- β-Si3N4, C(i), charge 0, spin 1, about Cs symmetry, nucleus: N with 3 Si at 1.72 to 1.74 Å, 4.03 Å from the atom with the most spin, mean of 2 alike: r2SCAN on HSE06 geometries (remark: in a test radical the isotropic part was over 25% off the all-electron value) a_iso(¹⁴N) 1.45 MHz, ¹⁴N anisotropic hyperfine constant b (A∥ = a + 2b) 0.48 MHz